Computed values

Compound & Method & Remark & Solute segregation energy from the preferred site in bulk ruthenium (negative for binding) [eV] \\
\hline
boundary diffusion of Mo in hcp Ru along the (10-13)[1-210] symmetric tilt boundary & r2SCAN & this method missed its lab check & -0.27 \\